First-principles data

| crystal | space group | system | theory | remark | result | observed |
|---|---|---|---|---|---|---|
| MoNb3 | Pm-3m, no. 221 | - | r2SCAN | - | energy of formation 0.40 eV per atom | - |
| BiLuTe3(11-20) surface | R3m, no. 160 | - | r2SCAN+rVV10 | - | surface energy 0.71 J/m² | - |
| Rb2W2O7 (rubidium ditungstate) | P2_1/c, no. 14 | - | r2SCAN+U | - | calculated band gap 3.04 eV | - |
| RhZn4 | I4/m | (101) surface | r2SCAN | - | surface energy 1.37 J/m² | - |
| AsS4Y5(105) surface | Immm, no. 71 | - | r2SCAN | - | work function 2.41 eV | - |
| In4Sb2S9 | P-3c1 | - | r2SCAN+rVV10 with independent particles and HSE06's gap, where absorption reaches 1 per μm | by direct transitions alone, 0.10 eV above the indirect gap | photon energy at which absorption reaches 1 per μm 1.58 eV | - |
| Li3O6SbZn2 | C2/m, no. 12 | - | r2SCANh | - | volume 9.5 Å³ per atom | - |
| AsO5Sb | P2_12_12_1, no. 19 | - | HSE06 | - | calculated least direct gap 3.99 eV | - |
| stannite copper cadmium germanium sulfide | - | temperature: 300 | r2SCAN | - | lattice thermal conductivity along c at 300 K by the Boltzmann equation in r2SCAN 4.37 W/(m K) | - |
| O12Sb5Y3 | I-43m, no. 217 | - | Boltzmann equation in r2SCAN | - | share of the lattice thermal conductivity that is tunnelling between modes at 300 K by the Boltzmann equation in r2SCAN 33.14 %; ratio of the best direction's lattice thermal conductivity to the worst's at 300 K by the Boltzmann equation in r2SCAN 1.00; lattice thermal conductivity in its worst direction at 300 K by the Boltzmann equation in r2SCAN 1.67 W/(m K); mean width of the phonons, as a share of their frequency, at 300 K by the Boltzmann equation in r2SCAN 4.39 %; mean lattice thermal conductivity in r2SCAN at 300 K 1.67 W/(m K) | - |
| Nb2Ta2Ti | C2/m, no. 12 | - | PBEsol | - | energy of formation 0.02 eV per atom | - |
| TiNiSi-type LaPdSn | - | - | r2SCAN | - | width of the hyperbolic range of photon energy 0.00 eV; chroma C* 5; lightness L* 73.9; redness a* -4; yellowness b* 2; least plasma energy over polarisations 2.66 eV | - |
| HgZnSi2P4 | I-4 | - | r2SCAN | - | net moment 0.00 μB per atom | - |
| β-iron disilicide | - | - | AMSET without the carriers' screening of phonons (r2SCAN's bands fitted to HSE06's, with spin-orbit coupling) | - | share of polar phonons in the pure crystal's scattering of holes at 600 K 98 %; ratio of the best axis's peak power factor with holes at 600 K by AMSET to the worst axis's at that doping 2.2; peak power factor with holes at 600 K by AMSET along the best axis 58.0 μW/(cm K²); conductivity with 10¹⁹ holes per cm³ at 600 K by AMSET 113 S/cm; mobility with 10¹⁹ holes per cm³ at 600 K by AMSET 71 cm²/(V s) | - |
| ScTe5 | Cmcm, no. 63 | - | r2SCAN, intrinsic part, bands filled at 300 K | - | spin Hall conductivity in r2SCAN 59 ħ/e S/cm | - |
| CdCu2GeS2Se2 | C2, no. 5 | - | r2SCAN+rVV10 | - | volume 21.1 Å³ per atom | - |
| As4Se4Si | P-3m1, no. 164 | - | r2SCAN+D4 | - | density 5.28 g/cm³; energy above competing phases 198 meV/atom; states at Fermi level 0.01 per eV per atom | - |
| AsAuSb | P2_13, no. 198 | - | r2SCAN+rVV10 | - | net moment 0.00 μB per atom | - |
| Cd2In3Li3 | R3m, no. 160 | - | a learned potential, harmonic, on a structure that the potential relaxed and DFT didn't | - | lowest optical phonon at Γ (negative if imaginary) by a learned potential 34 cm⁻¹; highest phonon at Γ without the LO shift by a learned potential 298 cm⁻¹; lowest phonon among the waves that double the cell (negative if imaginary) by a learned potential -34 cm⁻¹; most imaginary phonon (negative, or 0 if there is none) by a learned potential -34 cm⁻¹; top of the phonon spectrum by a learned potential 313 cm⁻¹ | - |
| Ge3Ni5 | C2/c, no. 15 | wavelength: 250, thickness: 10 | PBEsol | - | least plasma energy over polarisations 3.12 eV; ratio of the second-greatest to the greatest of the three principal plasma energies 1; reflectance at 250 nm 47 %; plasmonic quality −ε1/ε2 at 250 nm 0.00; lightness L* 75; redness a* 2 | - |
| wurtzite-stannite Cu2MgSe4Si | - | - | strained cells' levels (r2SCAN, without spin-orbit coupling) | - | holes' deformation potential 1.0 eV | - |
| Li2FeSiO4 (lithium iron silicate) | Pmn2_1, no. 31 | temperature: 300 | Boltzmann equation in r2SCAN+U | without scattering by spins | mean lattice thermal conductivity at 300 K by the Boltzmann equation in r2SCAN+U 10.04 W/(m K); lattice thermal conductivity in its worst direction at 300 K by the Boltzmann equation in r2SCAN+U 7.12 W/(m K); ratio of the best direction's lattice thermal conductivity to the worst's at 300 K by the Boltzmann equation in r2SCAN+U 1.99 | - |
| NiAuGa4 | P4/mmm | - | r2SCAN | - | shear modulus 37 GPa; Young's modulus 99 GPa | - |
| TlMnF3 | Pm-3m | element: Tl | harmonic phonons (r2SCAN, with PBEsol+U's Born charges) | - | lowest optical phonon at Γ (negative if imaginary) by r2SCAN 59 cm⁻¹; highest phonon at Γ without the LO shift by r2SCAN 373 cm⁻¹; lowest phonon among the waves that double the cell (negative if imaginary) by r2SCAN 37 cm⁻¹; most imaginary phonon (negative, or 0 if there is none) by r2SCAN 0 cm⁻¹; top of the phonon spectrum by r2SCAN 472 cm⁻¹; mean phonon frequency by r2SCAN 176 cm⁻¹ | - |
| Y4IrTe | Pnma | (103) surface | r2SCAN | - | surface energy 0.83 J/m² | - |
| Ba3Br2O5Sc2 | I4/mmm, no. 139 | - | HSE06+D3 | - | volume 18.3 Å³ per atom | - |
| Cd3Te2Se | Cc | - | Boltzmann equation in r2SCAN | - | share of the lattice thermal conductivity that is tunnelling between modes at 300 K by the Boltzmann equation in r2SCAN 4.00 %; ratio of the best direction's lattice thermal conductivity to the worst's at 300 K by the Boltzmann equation in r2SCAN 1.14; lattice thermal conductivity in its worst direction at 300 K by the Boltzmann equation in r2SCAN 3.78 W/(m K); mean width of the phonons, as a share of their frequency, at 300 K by the Boltzmann equation in r2SCAN 2.90 %; mean lattice thermal conductivity in r2SCAN at 300 K 4.06 W/(m K) | - |
| Ag3Cu3P2S8 | P1 | (010) surface | r2SCAN+rVV10 | - | surface energy 0.36 J/m² | - |
| B2MgMnO5 | P-1, no. 2 | - | HSE06 | - | strength of the strongest infrared line in HSE06 1895 km/mol per formula unit; strength per volume of all the infrared lines in HSE06 79.51 km/mol per Å³; share of the strongest infrared line in the strength of all, in HSE06 27 %; highest vibration at Γ, without the longitudinal shift, in HSE06 1483 cm⁻¹ | - |
| ZnS (zinc sulfide) | R3m, no. 160 | - | r2SCAN+rVV10 | - | density 4.18 g/cm³; energy above competing phases -570 meV/atom; cohesive energy 3.35 eV/atom | ZnS (phase not stated): density 4.08 g/cm³, cohesive energy 3.18 eV per atom (heats of formation) |
| C3Nb2Ti2 | R-3m, no. 166 | - | PBEsol | - | volume 11.6 Å³ per atom | - |
| AgO12V4Zn3 | R-3, no. 148 | - | r2SCAN+U | - | density 5.89 g/cm³; energy above competing phases 127 meV/atom | - |